Computed values

When RbCrTiV2O8 (P-1, triclinic) is calculated with r2SCAN+U, the bulk modulus B0 is 154 GPa. We ran r²SCAN on a (021) slab of V3B8 (Fmmm, orthorhombic) and found that its work function Φ is 4.7 eV. We ran r²SCAN on the (103) surface of MnCoSi4 (I41/acd) (no spin) and found that its surface energy σ is 2.0 J m-2. We ran r²SCAN on NaCoGe2O6 (Cm) and found that its D_calc is 4.53 g/cm³, its energy relative to the most stable decomposition products is 13 meV per atom and its atomisation energy per atom is 4.79 eV per atom. We ran derived from strained cells' stresses (r2SCAN) on Li3PbBi3Te7 (R3) (temperature: 600, bands: hse06, carriers: electrons, doping: 19) and found that its P-wave velocity VP is 2.7 km/s. When Cs2NiSe16 (P-4b2, tetragonal) is calculated with HSE, the theoretical bandgap energy is 1.4 eV. When BeSiB2N4 (I-42m) is calculated with r²SCAN, the D_calc is 3.39 g/cm³, the energy relative to the most stable decomposition products is 175 meV per atom and the atomisation energy per atom is 6.21 eV per atom. When As2Te2Se (P21/c, monoclinic) is calculated with HSE, the theoretical bandgap energy is 1.4 eV. Experiment gives As2Te2Se (amorphous) an optical gap of 0.83 eV (298 K, glass; edge at 15% transmission, 0.178 cm thick (absorption about 8 cm-1), optical transmission).